First-principles data

- CsTl2NbTe4 [I-42m]: SevenNet-l3i5 (machine-learned potential) C11 23.48 GPa, C12 9.11 GPa, C13 7.77 GPa, C33 18.98 GPa, C44 0.70 GPa
- WMoGe2Si2 [Amm2], (0 1 0) face, 6.9 Å film: r²SCAN+SOC (remark: doubtful: it includes the strain energy of another functional's geometry) surface energy per unit area 2.04 J/m2
- B2 MnPd [Pm-3m], Nb substituting for Pd, 1 in 16: PBEsol electronic density of states near the Fermi level (within about 0.4 eV) 0.736 states/eV per atom, highest spin magnetic moment among all atomic sites 3.808 μ_B
- Pt5Sn [Cmmm], (1 0 0) face, 10.0 Å film: PBEsol E_vac − E_F 5.28 eV
- Ag2GaAl4 [R-3m], (11-20) face, 6.0 Å film: HSE06 electronic density of states near the Fermi level (within about 0.2 eV) 0.250 states/eV per atom
- Zn2OS [I-42d], (1 1 0) face, 5.2 Å film: PBEsol electron affinity (EA) 4.08 eV
- TiSn3S7Te [P3m1], Se_S center (site 2 of 7), 1 in 21: MS-B86bl electronic density of states near the Fermi level (within about 0.4 eV) 0.290 states/eV per atom
- MgAgCu [P4/nmm], Zn_Cu center, 1 in 8: HSE06 electronic density of states near the Fermi level (within about 0.4 eV) 0.234 states/eV per atom
- Ge5Si4C [R3m], (11-20) face, 3.8 Å film: HISS electron affinity (EA) 4.56 eV
- In3Ga5Al2As2Sb8 [Pm]: r2SCAN mixing energy relative to In4AlAsSb4 and Ga4AlAsSb4 in the R3m structure 22.27 meV atom⁻¹
- strontium tellurate [C2/c]: N12 G_Hill 41.91 GPa, modulus of elasticity (Hill average) 104.9 GPa, Hill-averaged Poisson ratio 0.251, longitudinal sound speed in the polycrystalline material 4.818 km s⁻¹, speed of sound (shear waves, polycrystal) 2.777 km s⁻¹
- ZrTiPd2Si4 [Pm]: r2SCAN formation energy from the elements -0.51 eV/atom
- Pd5Zn6 [C2/m], Ag_Pd center (site 3 of 3), 1 in 15: PBEsol energy of substitution 1.06 eV
- SrZn2Al2, (100) film, about 8 Å thick (on the ordered crystal's own axes): PBEsol E_vac − E_F 3.71 eV
- K2PtH4 [P42/mnm], (100) surface, 13.9 Å film: MS2 computed band gap 3.09 eV
- TaMo [P4mm], (1 1 0) face, 4.5 Å film: PET-MAD-S 1.6 (machine-learned potential) surface energy per unit area 2.83 J/m2